Calculated properties

formula, symmetry, case, method, mean distance to the nearest neighbour [Å], distance between the film's outermost nuclei [Å], shortest distance between two atoms [Å]
B20 MnSi, P213, "(001) surface, 4.5 Å film", DFT-PBEsol, 2.336, 2.991, 2.305